formula; symmetry; system; method; net magnetization [μ_B/atom]
Co5Cu; P-3m1; biaxial ε_∥ = -0.8%, (0001) plane; DFT-PBE; 1.35
Fe3AlH; Pm-3m; under uniaxial strain of -1.6% in the [110] direction; DFT (LDA); 1.18
H2FeO2; -; ultrathin sheet; r2SCAN+rVV10; 0.80
SrCo2As2; I4/mmm; -; DFT-PBE; 0.20
Ba2FeVO6; Pmm2; -; DFT-HSE06; 0.50
Eu3AlO4F; I4/mcm; -; PBE+U; 2.33
SnFe2F6; P42/mnm; -; PBE+U; 0.00
Mn4Fe8GeSi3; R3m; -; DFT-PBE; 0.39